Nb4N3 [I4/mmm], Cl trapped at a vacancy of N, the lowest of the inequivalent N sites, Cl next to 6 Nb and 8 N by r2SCAN => shortest Cl-Nb interatomic distance 2.46 angstrom, shortest Cl-N interatomic distance 3.07 angstrom, off-center displacement of Cl from the vacancy at the nearest ideal N site 0.00 angstrom